Calculated properties

Q: What does r2SCAN give for a neutral Sr vacancy in SrHfP2 in R3m (28-atom cell)?
A: The average DOS within approximately ±0.4 eV of the Fermi level is 0.230 states/eV per atom.

Q: What does PBEsol give for Ga<sub>5</sub>Rh<sub>2</sub> (001) in C2/c, #15 (d<sub>slab</sub> = 3.6 Å)?
A: The mean nearest-neighbour (NN) spacing is 2.459 Å, the distance between the top and bottom atomic planes of the slab is 3.850 Å and the shortest interatomic distance d<sub>min</sub> is 2.435 Å.

Q: What does r2SCAN give for Ag<sub>3</sub>IrY<sub>4</sub> (110) in P4/mmm, #123 (d<sub>slab</sub> = 4.9 Å)?
A: The mean nearest-neighbour (NN) spacing is 2.845 Å, the distance between the top and bottom atomic planes of the slab is 2.644 Å and the shortest interatomic distance d<sub>min</sub> is 2.733 Å.

Q: What does HSE06 give for the (11-20) surface of Ta3MoGa2C2 in P3m1 (6.2 Å film)?
A: The theoretical E<sub>gap</sub> is 0.00 eV.

Task: estimate the r2SCAN result for CoPd2CuO in P4/mmm (remark: doubtful: the cell and its end members may not have kept one structure).
Answer: excess enthalpy over a mechanical mixture of Pm-3m Pd<sub>3</sub>CuO and Pm-3m Co<sub>3</sub>CuO -54.98 meV/atom

Task: estimate the r2SCAN result for Ag<sub>3</sub>AlAu<sub>4</sub> in P4/mmm, #123.
Answer: cell parameter a 2.969 Å and c 15.48 Å

Task: estimate the LDA result for In3SbTe2 in Immm.
Answer: average DOS within approximately ±0.2 eV of the Fermi level 0.308 states/eV per atom

Task: estimate the r²SCAN-L result for the Sb<sub>Mn</sub> defect in theta-MnN in I4/mmm, #139 (1/16 substitution) (remark: doubtful: it includes the strain energy of another functional's geometry).
Answer: substitutional energy 4.26 eV

Task: estimate the r²SCAN-L result for Al<sub>3</sub>Co<sub>3</sub>Ir<sub>4</sub>Pt<sub>2</sub> in I4/mmm, #139.
Answer: theoretical E<sub>gap</sub> 0.00 eV

Task: estimate the r2SCAN result for the neutral Bi<sub>Yb</sub> defect in Bi<sub>2</sub>BrO<sub>4</sub>Yb in P4/mmm, #123 (supercell of 32 atoms).
Answer: average DOS within approximately ±0.4 eV of the Fermi level 0.282 states/eV per atom

Q: What does r²SCAN+D3(BJ)-ATM give for Ca<sub>3</sub>Sr<sub>2</sub>Zn<sub>2</sub> in C2/m, #12?
A: The cell volume per atom is 35.9 Å^3/atom.

Task: estimate the r2SCAN result for MgZr (110) in P4/nmm, #129 (d<sub>slab</sub> = 10.8 Å).
Answer: theoretical E<sub>gap</sub> 0.00 eV

Task: estimate the mBEEF result for Cr<sub>4</sub>Fe<sub>5</sub> in I4/mmm, #139 (remark: doubtful: it includes the strain energy of another functional's geometry).
Answer: heat of formation 0.18 eV/atom

Task: estimate the LDA result for a (0001) film of AuCo<sub>2</sub>Sc<sub>4</sub> (thickness: approx. 14 Å, indexing: ordered cell, substitution: Zr for outermost Sc).
Answer: work function Φ 3.03 eV

Task: estimate the HSE06 result for RbTlS in C2/m.
Answer: theoretical smallest direct gap 2.303 eV

Q: What does PBEsol give for Mn3Ge in Fm-3m (remark: doubtful)?
A: The cell volume per atom is 11.4 Å^3/atom.

Task: estimate the vdW-DF2 result for GaPt<sub>2</sub>Zr<sub>2</sub> (010) in C2/c, #15 (d<sub>slab</sub> = 8.4 Å) (remark: doubtful: it includes the strain energy of another functional's geometry).
Answer: surface energy γ 1.31 J m-2

Q: What does HSE06 give for As substituting for S (site 3 of 3) in Y3CuGeS7 in P63 (1 in 14)?
A: The theoretical width of the largest electronic gap close to E<sub>F</sub> is 1.349 eV, the theoretical HOMO-LUMO gap is 0.721 eV, the total spin magnetic moment of the cell is 1 μB and the largest local magnetic moment (spin contribution) is 0.286 μB.
Measurements on undoped Y3CuGeS7 (hexagonal, P63) find a band gap of 2.12 eV (approximate value).

Q: What does SG4 give for the neutral Ar<sub>i</sub> defect in CaCu<sub>2</sub>Sr<sub>2</sub> in P4/mbm, #127 (30 atoms per supercell, pure elements as reference) (remark: doubtful: it includes the strain energy of another functional's geometry)?
A: The energy of formation is 2.60 eV.

Q: What does PBEsol give for a (001) film of Ca3Ni4In4 (about 8 Å thick (on the ordered crystal's own axes), with Ga for the outermost In)?
A: The mean nearest-neighbour (NN) spacing is 2.584 Å, the thickness t measured between outermost atomic centres is 6.624 Å and the nearest-neighbour separation between a substitutional atom and the host film is 2.351 Å.

Task: estimate the rVV10 result for a sheet of Se<sub>2</sub>V in Cmce, #64 (1L).
Answer: largest local magnetic moment (spin contribution) 0.989 μB

Q: What does PET-OMat-S (machine-learned potential) give for Al substituting for Sn in Au3SnP7 in P21/m (1 in 4)?
A: The substitutional energy is -0.92 eV.

Task: estimate the r²SCAN+D3(BJ)-ATM result for HfNTi in P3m1, #156.
Answer: average DOS within approximately ±0.4 eV of the Fermi level 0.685 states/eV per atom

Q: What does r2SCAN give for Al substituting for Ge (6-fold site) in Ca3Mg4Ge4 in C2/m (1 in 12)?
A: The average DOS within approximately ±0.4 eV of the Fermi level is 0.182 states/eV per atom.